DFT results

PBEsol on HSE06 geometries run on cubic Y2O3, (N_O–Hf_Y) defect complex, charge -1, spin 1/2, on the Y site with 6 O at a mean 2.28 Å, about C1 symmetry, nucleus: Y with 6 O at 2.25 to 2.38 Å, 3.8 Å from the atom with the most spin (remark: hardly checked against measurements for such a metal; the orbital term is left out, and may be large; the isotropic part lacks core polarization) finished: A_iso(⁸⁹Y) = -23.7 MHz, anisotropic ⁸⁹Y hyperfine parameter b (A∥ = a + 2b) = -2.31 MHz
DFT (PBEsol) run on single Ru adatom on the Ta(110) surface alloy with 25 at.% Co in the outermost layer (remark: the adatom is metastable, as it's lower once it enters or rearranges the surface; it's partly embedded in the top layer; the added element's arrangement is assumed) finished: energy change upon incorporation by exchange with a surface atom = -0.234 eV